Calculated properties

| compound | space group | system | functional | result | measured |
|---|---|---|---|---|---|
| TlAgF3 | #140 | - | DFT-r2SCAN | density 7.44 g/cm³; energy above competing phases 81 meV/atom; cohesive energy 3.12 eV/atom; states at Fermi level 0.23 per eV per atom | - |
| MgV2H7 | #139 | - | DFT-r2SCAN | density 3.45 g/cm³; energy above competing phases 62 meV/atom; cohesive energy 2.93 eV/atom; states at Fermi level 0.05 per eV per atom | - |
| samarium borate | #2 | - | DFT-PBE | density 5.68 g/cm³; energy above competing phases 12 meV/atom | - |
| TiPdSi | #189 | - | DFT-r2SCAN | density 6.84 g/cm³; energy above competing phases 37 meV/atom; cohesive energy 5.32 eV/atom; states at Fermi level 0.48 per eV per atom | - |
| Li5Cr2H13 | #1 | - | DFT-r2SCAN | density 1.48 g/cm³; energy above competing phases 79 meV/atom; cohesive energy 2.46 eV/atom | - |
| Rb3VO3Se | #161 | - | r2SCAN+rVV10 | density 3.67 g/cm³; energy above competing phases 15 meV/atom; cohesive energy 4.48 eV/atom | - |
| Lu3TlAs2S2 | #166 | - | rev-vdW-DF2 | density 8.21 g/cm³; energy above competing phases 8 meV/atom | - |
| Na2LiBr3 | #36 | - | DFT-PBE | density 2.98 g/cm³; energy above competing phases 23 meV/atom; cohesive energy 2.88 eV/atom | - |
| Fe2Ga9 | #139 | - | DFT-PBE | density 6.50 g/cm³; energy above competing phases 173 meV/atom; cohesive energy 3.04 eV/atom; states at Fermi level 0.44 per eV per atom | - |
| Ba2Ag2NiO2Se2 | #139 | - | DFT-r2SCAN | density 6.88 g/cm³; energy above competing phases 62 meV/atom; cohesive energy 4.26 eV/atom | - |
| Ca2PtH5 | #65 | - | DFT-r2SCAN | density 5.11 g/cm³; cohesive energy 3.33 eV/atom | - |
| wurtz-stannite Li2CdGeS4 | - | - | DFT-r2SCAN | density 3.18 g/cm³; energy above competing phases -29 meV/atom; cohesive energy 3.49 eV/atom | - |
| Ho3IO8 | #166 | - | DFT-PBE | density 7.93 g/cm³ | - |
| TaSn2 | #70 | - | DFT-r2SCAN | density 10.36 g/cm³; energy above competing phases 47 meV/atom; cohesive energy 4.82 eV/atom; states at Fermi level 0.51 per eV per atom | - |
| silver hexafluoroarsenate(V) | #148 | - | DFT-r2SCAN | density 4.40 g/cm³; cohesive energy 3.46 eV/atom | - |
| inverse Heusler Fe2NiSi | - | - | DFT-r2SCAN | density 7.41 g/cm³; cohesive energy 4.97 eV/atom; states at Fermi level 0.43 per eV per atom | - |
| LiCaCl3 | #36 | - | DFT-PBE | density 1.96 g/cm³; energy above competing phases 46 meV/atom; cohesive energy 3.73 eV/atom | - |
| NaFe2O4 | #2 | - | r2SCAN+U | density 3.94 g/cm³; energy above competing phases 56 meV/atom | - |
| USeS | P4/nmm | - | DFT-r2SCAN | density 8.47 g/cm³; cohesive energy 5.29 eV/atom | - |
| MnCoSb | #225 | - | DFT-r2SCAN | density 7.87 g/cm³; energy above competing phases -2 meV/atom; cohesive energy 3.69 eV/atom; states at Fermi level 0.34 per eV per atom | - |
| SrCaAu2Ge2 | #187 | - | DFT-r2SCAN | density 8.18 g/cm³; energy above competing phases -14 meV/atom; cohesive energy 3.85 eV/atom; states at Fermi level 0.30 per eV per atom | - |
| KYPt2As2 | #194 | spin-unpolarized | DFT-r2SCAN | density 7.95 g/cm³; cohesive energy 4.66 eV/atom; states at Fermi level 0.53 per eV per atom | - |
| CuNbS3 | #62 | - | r2SCAN+rVV10 | density 4.31 g/cm³; energy above competing phases -18 meV/atom; cohesive energy 4.92 eV/atom | - |
| K6Mn7Sb3O18 | P-1 | - | r2SCAN+U | density 4.38 g/cm³ | - |
| NiPtF6 | #148 | - | DFT-PBE | density 5.99 g/cm³; energy above competing phases -80 meV/atom; cohesive energy 3.66 eV/atom | density = 6.35 g/cm³ (LiSbF6 type, powder) |
| Ruddlesden-Popper Ba2PbO4 | I4/mmm | - | DFT-r2SCAN | density 7.29 g/cm³; energy above competing phases -29 meV/atom; cohesive energy 4.82 eV/atom | density = 7.34 g/cm³ (tetragonal) |
| YGa2 | #141 | - | DFT-r2SCAN | density 6.06 g/cm³; cohesive energy 4.03 eV/atom; states at Fermi level 0.43 per eV per atom | - |
| Pb2NiMnO6 | #146 | - | r2SCAN+U | density 8.72 g/cm³; energy above competing phases 91 meV/atom | - |
| Mg2Ta2Ru3Pt | #132 | - | DFT-PBE | density 12.12 g/cm³; cohesive energy 6.12 eV/atom; states at Fermi level 0.19 per eV per atom | - |
| Li10Be2O7 | #2 | - | DFT-PBE | density 2.08 g/cm³; cohesive energy 4.40 eV/atom | - |
| Os2VSi | #225 | - | DFT-PBE | density 14.32 g/cm³; energy above competing phases 14 meV/atom; cohesive energy 7.02 eV/atom; states at Fermi level 0.42 per eV per atom | - |
| CsRhBr3 | #221 | spin-unpolarized | DFT-r2SCAN | density 5.55 g/cm³; cohesive energy 3.01 eV/atom; states at Fermi level 0.29 per eV per atom | - |